| formula | space group | functional | remark | result |
|---|---|---|---|---|
| KAgHgS2 | P1 | SevenNet-0 (machine-learned potential) | - | isotropic shear modulus μ (Hill approximation) 5.71 GPa; Young's modulus E in the Hill approximation 15.57 GPa; highest zone-center phonon frequency of the computed cell 277.9 cm^-1; energy relative to the C2/m ordering 3.828 meV atom⁻¹; ν (Hill average) 0.364; polycrystalline P-wave velocity 2.366 km/s |
| MnPdPtFe | I-4m2 | SevenNet-l3i5 (machine-learned potential) | not the ground state | isotropic shear modulus μ (Hill approximation) 66.88 GPa; Young's modulus E in the Hill approximation 180.6 GPa; C11 249.1 GPa; C12 166.6 GPa; C13 175.9 GPa; C33 284.4 GPa |
| Pd8PtCa3 | R-3m | PET-OMAD-S (machine-learned potential) | - | isotropic shear modulus μ (Hill approximation) 48.65 GPa; Young's modulus E in the Hill approximation 129.0 GPa; C11 187.4 GPa; C12 91.43 GPa; C13 82.14 GPa; C33 225.8 GPa |
| GaAlTi6N2 | Amm2 | SevenNet-0 (machine-learned potential) | - | isotropic shear modulus μ (Hill approximation) 52.36 GPa; Young's modulus E in the Hill approximation 138.7 GPa; ν (Hill average) 0.325; polycrystalline P-wave velocity 6.441 km/s; transverse wave speed c_T in a polycrystalline solid 3.282 km/s; θ_D from elastic constants 453.5 K |